Task: estimate the RPBE//r2SCAN+rVV10 result for the reaction 1/2 Br2(g) → Br(surface) on aluminum (111) surface, bare before adsorption, with 14.5 × 10¹⁴ Br atoms/cm² adsorbed (periodic surface cell, 0.83 nm² in area) (remark: r2SCAN+rVV10 missed its lab check; a rebuilt layer, which a real surface needn't reach).
Answer: mean reaction energy (from zero up to this coverage) -1.29 eV and mean reaction energy (from 10.9 per nm² up to this coverage) -0.99 eV